DFT results

Crystal & Space group & Case & Theory & Remark & Result \\
\hline
Sr2YScAg2S2Se4 & No. 12 & - & r²SCAN & - & atomic volume 23.9 Å3/atom \\
In4Ga2TeSe5 & P3m1 & Zn substituting for Ga (next to 1 In and 3 Se), 1 in 6 & rev-vdW-DF2 & doubtful & net μ_spin per cell 0.228 Bohr magnetons; maximum spin magnetic moment on a single atom 0.022 Bohr magnetons \\
Ba2NbO4 & No. 139 & - & r²SCAN & - & heat of formation -3.07 eV atom⁻¹ \\
MnRu2As(110) surface & No. 225 & film thickness 4.2 Å & PBEsol+DMFT & - & theoretical E_g 0.00 eV \\